S-site P in zirconium sulfocarbide MAX phase (P63/mmc, #194) (1/8 substitution) was studied in r²SCAN, where its cell length a equals 3.432 angstrom, its lattice constant c equals 12.19 angstrom, its average of the 6 shortest interatomic distances from the doping site equals 2.672 angstrom and its relative change in volume per atom equals 0.200 %.
Hg substituting for Cd in D019 MgCd3 (P63/mmc) (1 in 18) was studied in GGA-PBE, where its cell length a equals 6.286 angstrom, its lattice constant c equals 5.120 angstrom, its average of the 12 shortest interatomic distances from the doping site equals 3.144 angstrom and its relative change in volume per atom equals 0.133 %.
Zr substituting for Y in YSeH (P-6m2) (under +0.5% of biaxial strain in the (0001) plane (on the ordered crystal's own axes), 1 in 8) was studied in GGA-PBE, where its cell length a equals 3.863 angstrom, its lattice constant c equals 3.864 angstrom, its average of the 3 shortest interatomic distances from the doping site equals 2.066 angstrom and its relative change in volume per atom equals -1.150 %.
C substituting for N in Zn2NCl (P3m1) (under +2% of biaxial strain in the (0001) plane (on the ordered crystal's own axes), 11.1% C) was studied in PBE+D3(BJ), where its cell length a equals 3.513 angstrom, its lattice constant c equals 6.439 angstrom, its average of the 4 shortest interatomic distances from the doping site equals 2.009 angstrom and its relative change in volume per atom equals 0.589 %.